First-principles data

formula & system & method & remark & computed mean energy of the majority-spin Mo d level in the gap (above the valence band edge) [eV] & computed bottom of the majority-spin Mo d level in the gap (above the valence band edge) [eV] & computed top of the majority-spin Mo d level in the gap (above the valence band edge) [eV] & filling of the majority-spin Mo d level in the gap [%] & share on Mo of the majority-spin Mo d level in the gap [%] \\
\hline
cubic In$_2$O$_3$ (Ia-3) doped with 1.9×10²¹ cm⁻³ Mo (6.25% of the In sites) & ordered neutral dopants, site CN = 6 (O neighbors), undoped-host lattice (r2SCAN), site sym. -3, w/o SOC & HSE06 on r2SCAN geometries & not checked against measurements; another form is close in energy, and other methods may prefer it & 2.46 & 2.36 & 2.51 & 100 & 78 \\